First-principles data

Task: estimate the r2SCAN+rVV10 result for the etch step HF(g) → F (on 3 Zn) + H (on 1 O), with the surface's O-Zn parted (HF splitting its H-F bond, starting over Zn and O) on fluorinated wz-ZnO(10-10), 11.9 F/nm² (1.34 nm² surface cell) (remark: not checked against measurements; a higher saddle may lie on the way; a lower path may exist; the saddle covers only a later part of the step; the saddle covers only part of the step; the surface is metastable, as it has a lower form).
Answer: E<sub>a</sub>,rev 0.26 eV

Task: estimate the HSE06 ΔSCF on r2SCAN+rVV10 geometries result for a C atom (bonded to H and 2 C) of intact adsorbed acetylacetone (enol) on HfO<sub>2</sub>(001) (monoclinic, fluorinated, bridging F: 7.6 nm⁻²) (surface coverage 0.95 nm⁻²) (remark: not checked against measurements; one of several forms of this termination; the surface is metastable, as it has a lower form).
Answer: BE(C 1s) − BE(C 1s of C bonded to H and 2 C in Hacac gas) 0.66 eV

Q: What does DD-PBE0 on HSE06 geometries give for the complex formed by Mn incorporated on the Ga sublattice and Al incorporated on the Ga sublattice in α-GaN (charge 0, spin 2, about Cs symmetry, nucleus: N with 1 Al at 1.87 Å, 2 Ga at 1.94 Å and 1 Mn at 2.02 Å, 2.02 Å from the atom with the most spin)?
A: The ¹⁴N isotropic hyperfine coupling constant is 2.64 MHz, the ¹⁴N dipolar HFCC A<sub>dip</sub> (A∥ = A<sub>iso</sub> + 2A_dip) is 0.68 MHz, the ¹⁴N quadrupole coupling constant e²qQ/h is -1.35 MHz and the atomic spin population (Voronoi partitioning) is 0.069 electrons.

Task: estimate the r2SCAN-D4//ωB97X-D3(BJ) result for the gas-phase dissociative electron attachment e⁻ + InMe2(iPr-amd) → InMe2⁻ + iPr-amd (iPr-amd: N,N'-diisopropylacetamidinato) (remark: not checked against measurements).
Answer: thermodynamic threshold (T = 0 K) 2.34 eV